{"compound": "Tl2ZnF4", "space_group": "I4/mmm", "system": "+2% (001) biaxial strain", "method": "DFT-HSE06", "volume [Å³ per atom]": 17.8}
{"compound": "CrAu3", "space_group": "I4/mmm", "method": "SevenNet-l3i5 (machine-learned potential)", "formation energy [eV per atom]": 0.06}
{"compound": "TaRh2", "space_group": "I41/amd", "method": "DFT-PBEsol", "volume [Å³ per atom]": 14.7}
{"compound": "BaOsPtO6", "space_group": "P-31c", "method": "DFT-PBEsol", "theoretical band gap [eV]": 0.00}
{"compound": "Cu2CdSiTe4", "space_group": "Ama2", "method": "DFT-HSE06", "lattice constant a [Å]": 8.626, "lattice constant b [Å]": 8.662, "lattice constant c [Å]": 12.18, "density [g/cm³]": 5.680, "mean distance to the nearest neighbour [Å]": 2.589, "shortest distance from Si to its first shell of neighbours [Å]": 2.536, "experiment": "Cu2CdSiTe4 (tetragonal, I-42m): density 5.8811 g/cm³ (calculated from X-ray cell)"}
{"compound": "A15 V3Co", "method": "HSE03", "volume [Å³ per atom]": 12.1}
{"compound": "HfZr2VN4", "space_group": "C2", "system": "spins ferromagnetic", "method": "DFT-r2SCAN", "lattice constant a [Å]": 6.417, "lattice constant b [Å]": 12.64, "lattice constant c [Å]": 5.527, "density [g/cm³]": 8.506, "mean distance to the nearest neighbour [Å]": 2.222, "β of the conventional cell [°]": 125.4}
{"compound": "Ti4Mn2Rh4Au2Al3Ga", "space_group": "Fmm2", "system": "ε_[010] = -3%, uniaxial", "method": "PET-OMAD-S (machine-learned potential)", "volume [Å³ per atom]": 13.8}
{"compound": "YCdAsO", "space_group": "P4/nmm", "method": "DFT-r2SCAN", "formation energy [eV per atom]": -1.95}
{"compound": "Au5Li", "space_group": "P-62m", "method": "HSEsol", "density of states within about 0.2 eV of the Fermi level [states/eV per atom]": 0.203}
{"compound": "V5Pt", "space_group": "C2/m", "method": "DFT-r2SCAN", "density of states within about 0.2 eV of the Fermi level [states/eV per atom]": 0.704, "shear modulus (Hill average) [GPa]": 81.43, "Young's modulus (Hill average) [GPa]": 217.6, "Poisson's ratio (Hill average)": 0.336, "longitudinal speed of sound in a polycrystal [km/s]": 5.971, "transverse speed of sound in a polycrystal [km/s]": 2.965}
{"compound": "SrY3Mg4", "space_group": "P4/mmm", "method": "vdW-DF-cx", "volume [Å³ per atom]": 28.5}
{"compound": "SrMnSb2", "space_group": "P4/nmm", "system": "+1.5% biaxial strain in the (001) plane", "method": "SCAN+rVV10", "volume [Å³ per atom]": 28.1}
{"compound": "Sc4Ag2InAl", "space_group": "R-3m", "method": "PET-OMat-S (machine-learned potential)", "shear modulus (Hill average) [GPa]": 31.65, "Young's modulus (Hill average) [GPa]": 83.20, "elastic constant C11 [GPa]": 134.8, "elastic constant C12 [GPa]": 51.58, "elastic constant C13 [GPa]": 38.44, "elastic constant C33 [GPa]": 146.0}
{"compound": "TiNbSb", "space_group": "P4/nmm", "method": "r2SCAN+rVV10", "remark": "doubtful: it includes the strain energy of another functional's geometry", "energy relative to the I4mm structure [meV/atom]": 18.70}
{"compound": "Ta3NbC4", "space_group": "Fmm2", "system": "same cell size and shape as NbW3C4", "method": "r2SCAN+rVV10", "theoretical band gap [eV]": 0.00}